Simulation summary

1. amorphous InGaZnO4 (cooled at 270 K/ps), Ga atom (with a share of the trapped electrons; neighbours O at 1.91, 1.92 and 1.95 Å; nearest metal Ga at 2.54 Å; 4.11 Å from the defect) at an O vacancy holding one H (charge -1; as H on metal; the missing O was bonded to 1 In, 1 Ga and 2 Zn; nearest metals Ga at 1.9 Å, In at 2.2 Å, Zn at 2.2 Å, Zn at 2.7 Å and Zn at 3.6 Å): HSE06 ΔSCF on r2SCAN geometries (remark: not checked against measurements; a learned potential made the glass; it may ionize in a larger cell; metals trap two of the electrons, and in HSE06 such forms are almost never as stable as charge +1; without the cell's charged background, about 0.2 eV higher per unit of positive charge) XPS chemical shift ΔEb of the Ga 2p level relative to its mean in the defect-free film -1.07 eV